DFT results

GAM predicts that Zr10Ga3Bi3 (space group P-62m) has an electronic density of states near the Fermi level (within about 0.4 eV) of 0.671 states/eV per atom. HISS gives the neutral Te vacancy (VTe) (next to 6 Y) in CaY2Te3 (space group P-3m1) (periodic cell with 24 atoms) an electronic density of states near the Fermi level (within about 0.4 eV) of 0.422 states/eV per atom. hybrid DFT (HSE06) gives the (11-20) surface plane of Cr2InCl6 (space group P-31m) (6.2 Å thick film) a theoretical VBM–CBM gap of 0.86 eV. HSE12s predicts that substitutional P on the N site (PN) in NiCN2 (space group Cmcm) (substituted fraction x = 1/16) (remark: doubtful) has a theoretical max. energy gap near E_F of 2.395 eV and a total spin magnetic moment of the cell of 0.000 Bohr magnetons. rSCAN predicts that the (100) surface of Cs3H2F (space group I4/mmm) (10.8 Å film) has an ionisation energy of 2.97 eV. DFT-LDA predicts that substitutional Sc on the Ti site (ScTi) in Hf2TiSiC4 (space group P3m1) (substituted fraction x = 1/4) (remark: doubtful: it includes the strain energy of another functional's geometry) has an energy of substitution of 1.15 eV. LAK gives Mg2Cd5HgS8 (space group Fmm2) a direction-averaged hole mass m_h (harmonic mean) of 0.500 mₑ. OFR2 gives monoclinic Ba2BiSbO6 (remark: doubtful: it includes the strain energy of another functional's geometry) an enthalpy of formation of -2.14 eV atom⁻¹. BEEF-vdW gives the (110) surface plane of Co3CuAl4 (space group P4/mmm) (8.0 Å thick film) a workfunction of 4.99 eV. DFT (r2SCAN) predicts that CsKSiH6 (space group F-43m) has a lattice constant a of 8.226 Å. PBEsol+DMFT gives the (100) surface plane of RuNbO4 (space group P-42_1m) (4.8 Å thick film) a largest lasting magnetic moment of any d shell in the paramagnetic regime of 0.420 Bohr magnetons, a max. instantaneous d moment of 1.408 Bohr magnetons and a quasi-particle mass in units of the bare band mass of 1.944. r²SCAN+rVV10 predicts that substitutional Sn on the Cr site (SnCr) in L12 CrPt3 (space group Pm-3m) (substituted fraction x = 1/8) (remark: doubtful) has a total spin magnetic moment of the cell of 21.65 Bohr magnetons. PBEsol+DMFT gives VGeSb (space group P4/nmm) a theoretical VBM–CBM gap of 0.00 eV. hybrid DFT (HSE06) gives the (110) surface of Ti8Nb (space group I4/mmm) (12.3 Å film) a theoretical VBM–CBM gap of 0.00 eV. DFT (PBEsol) predicts that MgHf2Ir3 (space group P4/mmm) (remark: without LO-TO splitting) has a maximum zone-center phonon frequency (no LO-TO splitting) of 325 cm^-1. DFT (PBEsol) predicts that V2Mn3CoSi2 (space group R3m) (remark: without LO-TO splitting) has a maximum zone-center phonon frequency (no LO-TO splitting) of 383 cm^-1.